First-principles data

Sb(0001) on Sc2Si2O7(110) (thortveitite structure) was studied in r2SCAN+rVV10 (remark: this method failed a lab check: a work of adhesion's change between two substrates), where its W_sep equals 0.34 J m-2, its Wad (capped at 2γ_metal) equals 0.34 J m-2 and its wetting angle θ equals 83 deg. Within DFT-r2SCAN, Al_Si substitutional defect at the Si(111)-SiO₂ interface, graded-interface model (1.95×10¹⁴ per cm²) (remark: a nearly equal site gives another shift; energies inside the insulator are largely the cost of charging the slab; a lone dopant may differ; an idealized interface; this method failed its lab check) is found to have an energy on the substitutional site in the interior of Si relative to the main interface site of 0.98 eV, a relative energy ΔE (Si site, Si atomic layer 6, main interface site = 0) of 0.98 eV, an E_rel (substitutional, Si atomic layer 3, main interface site = 0) of 0.96 eV, an energy on the substitutional site in the first atomic layer of Si relative to the main interface site of 0.00 eV, a site preference energy for Si substitution in the interface, measured from the main interface site of 0.28 eV and a relative energy (Si site in bulk-like SiO₂ vs. main interface site) of 1.89 eV. the interface of AlₓGa₁₋ₓSb (x = 0.6875) with InAs, coherently strained to (001)-oriented GaSb was studied in HSE06 + spin-orbit coupling, where its CBO (second layer − the first layer) equals -1.400 eV, its VBO (first layer − the second layer) equals 0.327 eV, its computed band gap Eg of the first layer equals 1.335 eV and its computed band gap Eg of the second layer equals 0.263 eV. Within r2SCAN+rVV10, I-42m Cu2CdSnTe4(001) on F-43m SiC(100) is found to have a minimum interfacial distance of 2.08 Å and an interfacial dipole shift of -1.29 eV. Within r2SCAN+rVV10 with dielectric-dependent hybrid r2SCAN band edges, cubic ZnSe (110) on tetragonal CuInS₂ (110) is found to have a VBO (film − the substrate) of -0.71 eV. Within r2SCAN+rVV10, P4/nmm PrOCl(001) on P-6m2 InSe(0001) is found to have a W_sep of 0.19 J m-2, a minimum interfacial distance of 3.45 Å and an interfacial dipole shift of 0.07 eV. a film of tetragonal Mo₅Si₃ (100) on cubic RuSi (100) was studied in r2SCAN+rVV10 (remark: this method failed a lab check: work of separation), where its W_sep equals 4.32 J m-2. Within r2SCAN+rVV10 with HSE06 band edges, GaTe monolayer contacted by Ti₃C₂Cl₂ (remark: this method failed a lab check: a barrier's change between two contacts, against spectra) is found to have an n-type SBH of 1.075 eV and a p-type SBH of 1.048 eV.